DFT results

C10H10CdCl2N2 [P21/c]
functional: r²SCAN+rVV10
avg. Bader vol. (N): 13.6 Å^3
avg. Bader vol. (H): 6.2 Å^3
avg. Bader vol. (Cd): 15.4 Å^3
avg. Bader vol. (C): 11.1 Å^3
avg. Bader vol. (Cl): 31.4 Å^3

Cs2Mg2S3 [C2/m]
functional: r²SCAN+rVV10
avg. Bader vol. (Cs): 37.7 Å^3
avg. Bader vol. (Mg): 6.3 Å^3
avg. Bader vol. (S): 38.8 Å^3

IrV2Te6 [C2/m]
functional: DFT (r2SCAN)
avg. Bader vol. (Ir): 20.6 Å^3
avg. Bader vol. (V): 11.8 Å^3
avg. Bader vol. (Te): 30.0 Å^3

SrLaAuSeS2 [Cmcm]
functional: r²SCAN+rVV10
avg. Bader vol. (Sr): 19.5 Å^3
avg. Bader vol. (La): 20.6 Å^3
avg. Bader vol. (Au): 23.1 Å^3
avg. Bader vol. (Se): 29.9 Å^3
avg. Bader vol. (S): 30.0 Å^3